diffusion of F interstitials along the Σ3 (112) symmetric tilt boundary with [11̄0] tilt axis in CsCl-type NiAl; RPBE (remark: not checked against measurements); segregation energy referenced to the identical defect in bulk NiAl (negative values favor segregation) -0.81 eV